Simulation summary

TmScIn intermetallic [P6₃/mmc] / r2SCAN (remark: 4f moments left out) / magnetic moment per atom: 0.26 μB per atom
PdVO3 [P-1] / r²SCAN+U (remark: the magnetic order is undecided) / magnetic moment per atom: 0.20 μB per atom
Mn4Co3 [I4/mmm] / r2SCAN / magnetic moment per atom: 0.00 μB per atom
Ho11Ni4Al9 [Cmmm] / r2SCAN (remark: 4f moments left out) / magnetic moment per atom: 0.00 μB per atom
Ga₃CuAs₂Se₂ [P4̄m2] / HSE06 / magnetic moment per atom: 0.00 μB per atom
barium beryllium nitride (BaBe₂N₂) [I4/mcm] / r2SCAN / magnetic moment per atom: 0.00 μB per atom
Mg2ZnN2 [I4/mmm] / HSE06 / magnetic moment per atom: 0.00 μB per atom
strontium titanium oxide (Sr₂Ti₃O₈) [C2/m] / r2SCAN / magnetic moment per atom: 0.00 μB per atom
Sb₂I₂F₁₁ [C2] / r²SCAN+rVV10 / magnetic moment per atom: 0.00 μB per atom
Zr₆Ru₇Al₁₆ intermetallic [Fm3̄m] / r2SCAN / magnetic moment per atom: 0.00 μB per atom
LiCu2Ge [Fm-3m] / PBEsol / magnetic moment per atom: 0.00 μB per atom
AlSiP [R3m] / r2SCAN / magnetic moment per atom: 0.00 μB per atom
MgCu₂GeTe₄ [I4̄2m] / HSE06 / magnetic moment per atom: 0.00 μB per atom
silver sulfide (AgS) [C2/m] / optB86b-vdW / magnetic moment per atom: 0.00 μB per atom
Ag2ZnSiS4 [I-4] / HSE06+D3 / magnetic moment per atom: 0.00 μB per atom
La₅Ge₅Si₂ [Cmcm] / r2SCAN / magnetic moment per atom: 0.00 μB per atom